Q: What does r2SCAN+D3(BJ) give for Hf3PtSe8 in P1 (P1 order) (remark: doubtful: it includes the strain energy of another functional's geometry)?
A: The relative energy vs. C2/m ordering is 27.06 meV atom⁻¹.

Task: estimate the LDA result for Hf2S8SnZr in P1 (P1 order) (remark: doubtful: it includes the strain energy of another functional's geometry).
Answer: relative energy vs. C2/m ordering 1.126 meV atom⁻¹

Task: estimate the rMS-RPBEl result for AlC4HfTa2 in P1 (P1 order with 58% unlike pairs) (remark: doubtful: it includes the strain energy of another functional's geometry).
Answer: relative energy vs. C2/m ordering 4.597 meV atom⁻¹

Task: estimate the PET-OMAD-S (machine-learned potential) result for PbSnTe2 in P2/m.
Answer: relative energy vs. C2/m ordering 2.842 meV atom⁻¹